DFT results

crystal, symmetry, system, theory, result
ordered BaGe0.5Si0.5N2, "I-4, #82", -, r2SCAN+D3(BJ), "softest optical mode frequency at q = 0 (negative if unstable) 111.0 cm^-1; ⟨ε∞⟩ 5.660; n_avg (long-wavelength limit, mean over directions) 2.379; optical anisotropy Δn (ne − no) -0.102"
CsI2, "C2/m, #12", strained +6.75% in shear between [010] and [100], WC, E_strain 1.810 meV atom⁻¹; τ_shear 0.164 GPa
ordered K2NaP0.5Sb0.5, "P-6m2, #187", -, PET-OMat-S (machine-learned potential), heat of formation -0.35 eV/atom
ordered Al0.5In0.5Zr2C, "P-6m2, #187", keeping the MgZr4InC2 lattice, DFT (LDA), electronic density of states near the Fermi level (within about 0.2 eV) 0.311 states/eV per atom